DFT-r2SCAN run on Zr6GeTa2O18 (space group C2/c) finished: formation energy per atom = -3.37 eV/atom
DFT-r2SCAN run on monoclinic NaTi6O12 (sodium titanium oxide) (space group C2/m) finished: formation energy per atom = -3.22 eV/atom
DFT-r2SCAN run on trigonal Hf9SbTe17 (space group P3m1) finished: formation energy per atom = -0.94 eV/atom
DFT-r2SCAN run on cubic WOsSi (tungsten osmium silicide) (space group F-43m) finished: formation energy per atom = -0.18 eV/atom
DFT-r2SCAN run on hexagonal intermetallic ScZrNi6 (space group P-6m2) finished: formation energy per atom = -0.39 eV/atom
DFT-r2SCAN run on rhombohedral BaSrZrNbO6 (space group R-3) finished: formation energy per atom = -3.25 eV/atom
r2SCAN+U run on SrBi2O4 (space group C2/c) finished: formation energy per atom = -1.94 eV/atom
r2SCAN+rVV10 run on triclinic W2Te2SeS (space group P-1) finished: formation energy per atom = -0.42 eV/atom
DFT-r2SCAN run on monoclinic Os2GeSi (space group P2_1) finished: formation energy per atom = -0.11 eV/atom
r2SCAN+rVV10 run on monoclinic KTlCS3 (space group Cc) finished: formation energy per atom = -0.43 eV/atom
DFT-r2SCAN run on rhombohedral intermetallic TiPt6Bi (space group R-3m), non-spin-polarized finished: formation energy per atom = -0.50 eV/atom
DFT-r2SCAN run on rhombohedral intermetallic MnRh2Ga2Al2 (space group R-3m) finished: formation energy per atom = -0.70 eV/atom
DFT-r2SCAN run on Mn4Al7 (space group I4/mmm) finished: formation energy per atom = -0.23 eV/atom
DFT-r2SCAN run on tetragonal Ta2WO3 (tantalum tungsten oxide) (space group P4/mmm) finished: formation energy per atom = -1.83 eV/atom
DFT-r2SCAN run on hexagonal Sc2NbAlC2 (scandium niobium aluminum carbide) (space group P6_3/mmc) finished: formation energy per atom = -0.67 eV/atom
r2SCAN+rVV10 run on Hg3Bi4Sb2 (space group P-1) finished: formation energy per atom = 0.05 eV/atom
DFT-HSE06 run on zinc-blende BeSe finished: formation energy per atom = -0.94 eV/atom
DFT-r2SCAN run on trigonal MgTi2N (magnesium titanium nitride) (space group P-3m1) finished: formation energy per atom = -1.04 eV/atom
r2SCAN+rVV10 run on monoclinic Cs2MgS3 (cesium magnesium sulfide) (space group Cc) finished: formation energy per atom = -1.29 eV/atom
r2SCAN+rVV10 run on NH4Cd2ClF4 (space group Pnma) finished: formation energy per atom = -1.60 eV/atom
r2SCAN+rVV10 run on cubic OsTeS (space group P2_13) finished: formation energy per atom = -0.26 eV/atom
DFT-r2SCAN run on Mo3Ge2N2 (space group P-6m2) finished: formation energy per atom = -0.15 eV/atom
DFT-r2SCAN run on cubic intermetallic Th16Au17In15 (space group I-43m) finished: formation energy per atom = -0.72 eV/atom
r2SCAN+rVV10 run on TlGeCl3 (space group Pc) finished: formation energy per atom = -1.08 eV/atom